Computed values

crystal & space group & theory & result \\
\hline
Mg3VIr4 & P4/mmm & DFT-r2SCAN & states at Fermi level with spin-orbit coupling 0.57 per eV per atom; cohesive energy with spin-orbit coupling 4.83 eV/atom \\
RbCoAsF6 & P1 & r²SCAN+U & hole mass (at 2° from a) 10 m_e \\
KAlW2O8 & P-3m1 & DFT-HSE06 & calculated least direct gap 6.30 eV; calculated band gap with spin-orbit coupling 6.27 eV; calculated least direct gap with spin-orbit coupling 6.27 eV \\
RbLiGa2Cl8 & R-3 & r²SCAN+rVV10 & volume 25.0 Å³ per atom \\